DFT results

r2SCAN gives FeCo2Ni9 (space group P4/mmm) (at 4 GPa) a volume of 11 Å³/atom.
r²SCAN+SOC predicts that tetragonal VRuCoIn (space group P4mm, No. 99) has a magnetic moment of 0.3 μB/atom.
MACE-MPA-0 (machine-learned potential) gives tetragonal CaCoNiPb2 (space group P42/mmc, No. 131) a formation energy of 0.1 eV/atom.
PBEsol gives tetragonal CoNi2Pd (space group P4/mmm, No. 123) (+1% (001) biaxial strain) a magnetic moment of 0.8 μB/atom.
LDA predicts that orthorhombic ordered In0.8Al0.2P0.6As0.4 (space group Imm2, No. 44) has a calculated smallest direct gap of 0.230 eV.
PET-OMat-S (machine-learned potential) predicts that tetragonal BaNiPb3 (space group I4mm, No. 107) (with the lattice vectors of BaPdPb3) has an elastic constant C44 of 13.19 GPa, a Poisson's ratio (Hill average) of 0.304, a longitudinal speed of sound in a polycrystal of 2.497 km/s, a transverse speed of sound in a polycrystal of 1.326 km/s and an elastic Debye temperature of 140.4 K.
r2SCAN gives Ca3Al3Sn2NbO14 (space group P321) a density of 4.264 g/cm³, a mean distance to the nearest neighbour of 1.900 Å, a lattice constant a of 8.201 Å, a lattice constant c of 5.052 Å and a mean distance from the Sn site to its 4 nearest neighbours of 1.946 Å.
r2SCAN gives InAsS3Se (space group P1) (on the lattice of InPS3Se) a transverse speed of sound in a polycrystal of 1.728 km/s and an elastic Debye temperature of 194.2 K.
r2SCAN gives trigonal PbSbAsO6 (space group P312, No. 149) a formation energy of -1.5 eV/atom.
HSE06 predicts that rhombohedral NiPbF6 (space group R-3, No. 148) has a largest spin moment on one atom of 1.803 μB.
PET-OMat-S (machine-learned potential) gives trigonal B2PAs (space group P3m1, No. 156) (-1.2% (0001) biaxial strain) an energy relative to the unstrained cell of 4.627 meV/atom and a mean in-plane stress, positive in tension of -4.925 GPa.
PBEsol predicts that tetragonal Sc5RhZn4 (space group P4/mmm, No. 123) has a density of states within about 0.2 eV of the Fermi level of 0.854 states/eV per atom.